First-principles data

formula  space group  case  functional  remark  (0/+) donor level above the valence band [eV]
ordered In$_{0.125}$Al$_{0.875}$N  Cm  Mo$_{\mathrm{i}}$ defect, an ordered alloy  G0W0@r2SCAN + r2SCAN relaxation energies  a lower state may be missing; less sure for a partly filled d or f shell; the host's gap may be too narrow; not converged with the cell's size; not checked against measurements  4.22